Calculated properties

DD-r²SCAN run on orthorhombic HfO2 (hafnia) (Pca2_1, orthorhombic), O vacancy defect, most stable geometry for each charge state (remark: not checked against measurements) finished: relaxation volume for q = +2, EF at the VBM = 0.5 Å³, trace of the relaxation volume tensor for q = +2, EF at the CBM = 4.1 Å³, strain derivative of the defect formation energy, dE_f/dε, for biaxial tension in the (001) plane, q = +2, EF at the VBM = -69 meV/%, rate of change of formation energy with axial tensile strain, stress applied along [100] only, charge +2, electron chemical potential at the valence band maximum = -20 meV/%
DD-r²SCAN run on 2H-aluminum nitride, Ge-Si pair (Ge_Al–Si_Al), most stable geometry for each charge state (remark: not checked against measurements) finished: relaxation volume for q = -2, EF at the VBM = 11.6 Å³, trace of the relaxation volume tensor for q = -2, EF at the CBM = -2.4 Å³, strain derivative of the defect formation energy, dE_f/dε, for biaxial tension in the (001) plane, q = -2, EF at the VBM = -286 meV/%, strain sensitivity of the defect formation energy under [100] uniaxial tensile stress, signed minimum over orientations (q = -2, Fermi level at VBM) = -116 meV/%, max ∂E_form/∂ε for [100] uniaxial stress, tension positive, maximum taken over orientations, charge state q = -2, εF = VBM = -75 meV/%
DD-r²SCAN run on rhombohedral perovskite LAO, O vacancy defect, most stable geometry for each charge state (remark: rough, as the host's stress is far from linear; not checked against measurements) finished: defect relaxation volume for q = 0 = -1.2 Å³, strain derivative of the formation energy in charge state 0 under tensile biaxial strain in the (001) plane = 38 meV/%, lowest slope of formation energy vs. tensile strain among defect orientations, uniaxial stress along [100], charge 0 = -31 meV/%, maximum ∂E_form/∂ε over orientations, uniaxial tension along [100] with lateral relaxation, charge state 0 = 29 meV/%
DD-r²SCAN run on alpha-aluminum oxide, C-on-Al substitution, most stable geometry for each charge state (remark: not checked against measurements) finished: relaxation volume for q = -1, EF at the VBM = 1.5 Å³, trace of the relaxation volume tensor for q = -1, EF at the CBM = -6.5 Å³, strain derivative of the defect formation energy, dE_f/dε, for biaxial tension in the (001) plane, q = -1, EF at the VBM = -63 meV/%, rate of change of formation energy with axial tensile strain, stress applied along [100] only, charge -1, electron chemical potential at the valence band maximum = -22 meV/%
DFT-r2SCAN run on orthorhombic PdSi (palladium monosilicide) (Pnma, orthorhombic), interstitial Cl (remark: a host atom left its site as it relaxed) finished: ΔV_rel, 192-site supercell = 30.9 Å³, distance from the point-defect atom to the closest palladium atom = 2.48 Å, Q_Bader(Cl), defect atom = -0.56 e
DFT-PBEsol run on beta-Ga2O3 (C2/m), interstitial Na, in the lowest form on its migration path (remark: not checked against measurements) finished: relaxation volume for q = +1, EF at the VBM = 11.8 Å³, trace of the relaxation volume tensor for q = +1, EF at the CBM = 19.1 Å³
DFT-r2SCAN run on rutile tin dioxide, F-vacancy pair (F_O–Vac_Sn), most stable geometry for each charge state (remark: not checked against measurements) finished: relaxation volume for q = -3, EF at the VBM = 8.5 Å³, trace of the relaxation volume tensor for q = -3, EF at the CBM = -17.3 Å³, strain derivative of the defect formation energy, dE_f/dε, for biaxial tension in the (001) plane, q = -3, EF at the VBM = -183 meV/%, rate of change of formation energy with axial tensile strain, stress applied along [100] only, charge -3, electron chemical potential at the valence band maximum = -37 meV/%
DFT-PBEsol run on m-zirconium dioxide, Nb-vacancy pair (Nb_Zr–Vac_Zr), in the energetically most favorable arrangement on its migration route (remark: a rival form or path lies close; not checked against measurements) finished: relaxation volume for q = -3, EF at the VBM = 6.2 Å³, trace of the relaxation volume tensor for q = -3, EF at the CBM = 3.4 Å³
DFT-HSE06 run on zinc-blende AlAs (F-43m), Si on Al's site next to a vacancy of Al, in the lowest form on its migration path (remark: not checked against measurements) finished: relaxation volume for q = -2, EF at the VBM = -16.0 Å³, trace of the relaxation volume tensor for q = -2, EF at the CBM = -9.2 Å³
DD-r²SCAN run on rutile germania, oxygen divacancy (Vac_O–Vac_O), most stable geometry for each charge state (remark: not checked against measurements) finished: relaxation volume for q = +1, EF at the VBM = 4.0 Å³, trace of the relaxation volume tensor for q = +1, EF at the CBM = 12.3 Å³
DFT-r2SCAN run on orthorhombic ZrSi2 (zirconium disilicide) (Cmcm, orthorhombic), C-on-Si substitution, 4c Si position, closest atom Si at 2.39 Å finished: ΔV_rel, 216-site supercell = -10.9 Å³, distance from the point-defect atom to the closest silicon atom = 2.02 Å, off-centre displacement of the C defect atom from its site = 0.33 Å, Q_Bader(C), defect atom = -2.08 e
DD-r²SCAN run on C (Fd-3m), interstitial B, in its lowest form at each charge finished: relaxation volume for q = +1, EF at the VBM = 11.0 Å³, trace of the relaxation volume tensor for q = +1, EF at the CBM = 11.8 Å³, minimum dE_f/dε over defect orientations for biaxial tensile strain in the (001) plane, q = +1, EF at the VBM = -693 meV/%, maximum dE_f/dε over defect orientations for biaxial tensile strain in the (001) plane, q = +1, EF at the VBM = -332 meV/%, strain sensitivity of the defect formation energy under [110] uniaxial tensile stress, signed minimum over orientations (q = +1, Fermi level at VBM) = -343 meV/%, max ∂E_form/∂ε for [110] uniaxial stress, tension positive, maximum taken over orientations, charge state q = +1, εF = VBM = -112 meV/%
RPBE run on rock-salt TiN (Fm-3m), B on N's site (remark: not checked against measurements) finished: relaxation volume ΔV_rel = 3.2 Å³, slope of the defect formation energy versus biaxial strain in the (001) plane (tensile positive) = -81 meV/%, strain derivative of the defect formation energy under uniaxial tension along [100] = -33 meV/%
DFT-PBEsol run on PtSi (Pnma), Al on Pt's site (remark: the crystal distorts easily, so it may depend on the cell) finished: ΔV_rel, 192-site supercell = 1.3 Å³, distance from the point-defect atom to the closest silicon atom = 2.49 Å, off-centre displacement of the Al defect atom from its site = 0.15 Å, Q_Bader(Al), defect atom = 2.02 e
DFT-PBEsol run on diamond cubic Si (Fd-3m), interstitial W, in the lowest form on its migration path (remark: the same calculation in r2SCAN missed its lab check) finished: defect relaxation volume for q = 0 = 1.0 Å³
DFT-r2SCAN run on cubic Nb (niobium) (Im-3m, cubic), Au substitutional finished: ΔV_rel, 216-site supercell = -2.1 Å³, distance from the point-defect atom to the closest niobium atom = 2.90 Å, Q_Bader(Au), defect atom = -1.65 e